DFT results

C2H6O6 in P21/c | vdW-DF-C09 | CBM effective mass: 3.66 mₑ
rhombohedral B5PAs3Sb in R3m, no. 160, biaxially strained by +1% in the (0001) plane, cell otherwise fixed | GFN1-xTB (tight binding) | CBM effective mass: 0.39 mₑ
monoclinic Cu2SiS3 in Cc | r2SCAN meta-GGA | CBM effective mass: 0.28 mₑ
Si2H2Cl4 in P21/c | r2SCAN meta-GGA (remark: doubtful) | CBM effective mass: 1.82 mₑ
monoclinic Ge2Bi2Se5 in Cm, no. 8 | MGGAC | CBM effective mass: 0.21 mₑ
hexagonal BaHSeI in P6_3mc, no. 186, in the unit cell of BaHSI | PBEsol+D3(BJ) | CBM effective mass: 0.72 mₑ
orthorhombic InAlPSb in P222_1, no. 17 | DFT (PBEsol) | CBM effective mass: 0.08 mₑ
monoclinic MgSbSe2I in C2/m, no. 12 | DFT (PBEsol) | CBM effective mass: 0.26 mₑ
monoclinic KInP2S7 in C2, no. 5, external pressure of 1 GPa | DFT (PBEsol) | CBM effective mass: 1.14 mₑ
orthorhombic Sc2S2Se in Immm, no. 71, shear strain of +1.5% between the [001] and [100] directions | r2SCAN meta-GGA | CBM effective mass: 0.49 mₑ
orthorhombic CS2 in Cmce, no. 64, external pressure of 0.5 GPa | rVV10 | CBM effective mass: 0.81 mₑ
triclinic C8H8OS2 in P-1, no. 2, +1% (001) biaxial strain | r2SCAN+D3(BJ) | CBM effective mass: 4.75 mₑ
Sr2SiGeH12 in R-3m, +2.4% biaxial strain in the (0001) plane, other dimensions held | GLLB-SC | CBM effective mass: 0.36 mₑ
trigonal Fr3HI2 in P-3m1, no. 164 | HSEsol | CBM effective mass: 0.41 mₑ
tetragonal HgI in I4/mmm, no. 139 | r2SCAN+D3(BJ) | CBM effective mass: 0.21 mₑ
monoclinic BiS2 in C2/c, no. 15 | DFT (PBEsol) | CBM effective mass: 0.19 mₑ